Formula; Symmetry; Case; Functional; Result
ε-Ti2N; P42/mnm; -3% biaxial strain in the (110) plane; r²SCAN-L; "density of states within about 0.2 eV of the Fermi energy 0.467 states/eV per atom; energy relative to the unstrained structure 36.52 meV/atom; mean in-plane normal stress in the tension-positive convention -16.56 GPa"
NiCuIn; F-43m; on the lattice of NiAuIn; GGA-PBEsol; "density of states within about 0.2 eV of the Fermi energy 0.555 states/eV per atom; average electron speed at the Fermi level 6.711 10⁵ m/s; max. atomic spin moment ms 0.000 μB; unscreened plasma energy averaged over polarisation directions 6.447 eV; direction-averaged ρλ 8.633 10⁻¹⁶ Ω m²"